Simulation summary

Task: estimate the r²SCAN+rVV10 shifted to the HSE06 gap result for Ca3TeSe2 [P-3m1].
Answer: calculated excess of the optical onset over the energy gap 0.92 eV, threshold energy for direct absorption of 10 per micrometer 3.74 eV, direct-transition absorption coefficient α(589 nm) 0.00 per μm and ideal solar cell efficiency η (thickness L = 0.5 μm, direct absorption) 1.8 %

Q: What does r²SCAN shifted to the HSE06 gap give for FrBe4As3 [P4/mmm]?
A: The calculated excess of the optical onset over the energy gap is 0.20 eV, the threshold energy for direct absorption of 10 per micrometer is 3.47 eV, the direct-transition absorption coefficient α(589 nm) is 2.1 per μm and the ideal solar cell efficiency η (thickness L = 0.5 μm, direct absorption) is 24.5 %.